Calculated properties

a 2-atom Ta cluster on bare Ge(100), with buckled dimers (p(2×2)), lowest form found, including any reaction with the surface by rev-vdW-DF2 (remark: the same calculation in r2SCAN+rVV10 missed its lab check; an atom lies within the surface; the lowest form lies wholly beneath the top layer; it reacts with the surface, and a lower structure may well be missing) -> ΔE per atom relative to bulk metal 1.08 eV
a 3-atom Mg cluster on bare Si(100), with buckled dimers (p(2×2)), lowest form found, unreacted with the surface by PBEsol (remark: the same calculation in r2SCAN+rVV10 missed its lab check; a cluster fell apart in this method; the heaped form may be barely stable, or a saddle) -> ΔE per atom relative to bulk metal -0.16 eV, Eb = (E_slab + n E_atom − E_cluster/slab)/n 1.87 eV
cluster of 3 palladium atoms on adsorbate-free CoSi2(111) whose surface is a Si-Co-Si trilayer, most stable cluster geometry obtained, surface reaction not included by RPBE (remark: the same calculation in r2SCAN+rVV10 missed its lab check; this method wrongly makes the bulk metal magnetic) -> ΔE per atom relative to bulk metal -0.55 eV